First-principles data

1. bare RuAl (110) substrate, surface Ru atom (bonded to H, 6 Al and 4 Ru, and to C of the adsorbate; level with the adsorbate-free surface's top heavy atom) beside reacted HfCp(NMe2)3 (split into C11H22HfN3 (on Al and Ru) and H (on Ru)), coverage 1.00 per nm²: r2SCAN ΔSCF on r2SCAN+rVV10 geometries (remark: its lab check passed, but had no case like this; other products may be lower) core-level Ru 3d5/2 binding-energy shift (relative to the substrate's own line) -0.02 eV, initial-state part of the Ru 3d5/2 shift (relative to the substrate's own line) 0.04 eV, final-state (screening) part of the Ru 3d5/2 shift (relative to the substrate's own line) -0.06 eV